First-principles data

According to r²SCAN, triclinic K₄CuGe₂O₇ (space group P1̄) has a distance between the nearest germanium and oxygen atoms of 1.71 Å, a distance between the nearest copper and oxygen atoms of 1.97 Å and a distance between the nearest potassium and oxygen atoms of 2.64 Å.